Formula  Symmetry  System  Theory  Remark  Result
Au2InScSe3S  P1  -  DFT-LDA  -  me* 0.49 m₀
zirconium rhodium bismuth antimonide Zr4Rh4Bi3Sb  P-43m  -  DFT (PBEsol)  -  volume per atom 21.2 Å³ per atom
Pd3Ag2AuO6  P2/m  -  HISS  -  theoretical band gap 0.00 eV
Mg3Au2Ag intermetallic  P4/mmm  -  SevenNet-l3i5 (machine-learned potential)  -  stiffness matrix element C44 22.05 GPa; VRH Poisson's ratio 0.435; speed of sound (longitudinal, polycrystalline) 3.216 km s⁻¹; transverse acoustic velocity vT in polycrystalline form 1.092 km s⁻¹; Debye temperature ΘD from the average sound velocity 140.5 K
Gd2Co2Si5Ge  Amm2  -  HISS  -  theoretical band gap 0.00 eV
AgSn2 intermetallic  Fm-3m  -  vdW-DF  -  wavenumber of the lowest-lying optical phonon at the Brillouin zone centre (negative if imaginary) 73.14 cm⁻¹
ordered Sn0.2Si0.8C  I-4m2  -  mBEEF  -  me* 0.30 m₀
ordered Cd0.25Hg0.75O  Pm  -  HSE06+D3(BJ)  -  theoretical band gap 1.25 eV
Zr2NbRh intermetallic  P4/mmm  -  HSE06 hybrid DFT  -  theoretical band gap 0.00 eV
lead cadmium telluride Pb7CdTe8  Pmmm  -  r2SCAN meta-GGA  -  volume per atom 34.0 Å³ per atom
Na2In4ICl5  C2/m  -  r2SCAN meta-GGA  -  theoretical density 3.760 g/cm^3; mean nearest-neighbour distance 2.942 Å; lattice parameter a 7.347 Å; b-axis lattice constant 14.22 Å; lattice constant c 7.367 Å; angle β between the conventional lattice vectors a and c 111.7 degrees
Sr3Ca3SnS8  R-3m  -  PET-OMAD-S (machine-learned potential)  -  stiffness matrix element C44 36.23 GPa; VRH Poisson's ratio 0.248; speed of sound (longitudinal, polycrystalline) 5.212 km s⁻¹; transverse acoustic velocity vT in polycrystalline form 3.018 km s⁻¹; Debye temperature ΘD from the average sound velocity 338.8 K
Ba2Mn3As2O2  I-4m2  -  DFT (PBEsol)  -  wavenumber of the lowest-lying optical phonon at the Brillouin zone centre (negative if imaginary) 81.60 cm⁻¹
Mg4CdS5  I-4m2  -  r2SCAN meta-GGA  -  lattice parameter a 4.034 Å; lattice constant c 28.42 Å; theoretical density 2.656 g/cm^3; mean nearest-neighbour distance 2.457 Å
cadmium mercury zinc sulfide CdHg2Zn2S5  R3m  -  PET-OMAD-S (machine-learned potential)  -  wavenumber of the lowest-lying optical phonon at the Brillouin zone centre (negative if imaginary) 20.39 cm⁻¹
BaAgIn2 intermetallic  R3m  -  DFT (PBEsol)  -  volume per atom 29.9 Å³ per atom
tantalum zirconium titanium silicide Ta4Zr3TiSi4  C2/m  -  PET-OMat-S (machine-learned potential)  -  E_f -0.39 eV atom⁻¹
strontium palladium telluride SrPdTe  F-43m  -  rVV10  -  theoretical band gap 0.00 eV
Sb2Se2Te  R-3m  -3% axial strain in the [11-20] direction  HSE06+D3(BJ)  doubtful: the k-points may have missed a band edge, or a crossing of bands  theoretical band gap 0.39 eV
Mo2PtB2  Immm  -  r2SCAN meta-GGA  -  resistivity ρ at 300 K 32.5 micro-ohm cm
HfVW intermetallic  P4/nmm  -  HSE06 hybrid DFT  -  E_f 0.13 eV atom⁻¹
indium aluminum sulfide InAl2S3  C2/m  -  DD-r²SCANH  -  theoretical smallest direct gap 3.118 eV
Ti4Mo4C3N  I4mm  -  MACE-MPA-0 (machine-learned potential)  without LO-TO splitting  highest Γ-point phonon frequency 620 cm⁻¹
TaNb3Mo4  Pmm2  -  HSE06 hybrid DFT  -  mean density of states in a window of roughly ±0.2 eV centred on EF 0.774 states/eV per atom